Calculated properties

With HSE, we obtain for a Si vacancy near the interface of SiO2 on 4H-SiC(1-100) (1.9 Å into the 4H-SiC from interface 1, at a site bonded to 4 C) (remark: one site in one model; a metastable level; this method missed its lab check) a vertical level above valence band of 4H-SiC (charge -1 to -2) of 2.88 eV, a relaxation energy after the vertical transition (charge -1 to -2) of 0.43 eV, a vertical level above valence band of 4H-SiC (charge -2 to -1) of 1.98 eV, a relaxation energy after the vertical transition (charge -2 to -1) of 0.47 eV and a mass-weighted displacement ΔQ between the charge states (-1/-2) of 1.2 amu^½ Å.